First-principles data

Task: estimate the r2SCAN+rVV10 result for the reaction HfI4 → HfI3* + I* at a full inhibitor layer of 3-hexyne (bound by hexyne → C6H9* + ½ H2; 3.2 per nm²), less one molecule per cell, on pristine Ru(0001) (simulation cell cross-section 1.57 nm²) (remark: not checked against measurements; from a constrained structure, not a true saddle; the inhibitors move aside, over an unknown barrier; the top may be a constrained point on the way into the layer).
Answer: TS energy relative to separated reactants -0.23 eV and transition-state destabilization by the inhibitor (positive if raised), inhibited minus uninhibited surface at their respective best sites 5.35 eV

Task: estimate the transition-state theory on r2SCAN+rVV10 result for H2 adsorbed on a full inhibitor layer of (diethylamino)trimethylsilane (bound by SiMe3(NEt2) + H* → SiC3H9* + C4H11N; 2.8 per nm²) on amorphous SiO2 with 4.1 OH per nm² (1.45 nm² cell, gas at 10 Pa) (remark: this method missed its lab check on layers' densities and losses; one patch of a glass that a learned potential made; the slab has a lower form).
Answer: log10(equilibrium coverage) of the molecularly adsorbed species at 250 °C, as a fraction of sites and with reactions neglected -6.6